First-principles data

crystal  symmetry  case  theory  remark  result
C$_6$H$_{16}$CoN$_{10}$O$_8$  P$\bar{1}$  (001) in-plane biaxial strain of +2.4%  HSE06+D3  -  a-axis length 6.206 Å; b-axis length 6.610 Å; unit-cell parameter c 9.337 Å; ρ$_{calc}$ 1.902 g/cm³; nearest-neighbor distance averaged over all atoms 1.148 Å; shortest O–neighbor distance in the first coordination shell 0.973 Å
Fe$_2$CoPd  Cmmm  -  DFT-PBEsol  -  density of electronic states g(E) within roughly 0.2 eV on either side of the Fermi level 0.728 states/eV per atom; electron spin polarization in an energy window around E$_F$ -57.83 %; largest local magnetic moment (spin contribution) 2.805 μ_B
SrS4  C2/c  -  DFT-PBEsol  -  average volume per atom 21.5 Å³/atom
BaYPb  I4/mmm  -  hybrid DFT (HSE06)  doubtful: it includes the strain energy of another functional's geometry  formation energy from the elements -0.66 eV atom⁻¹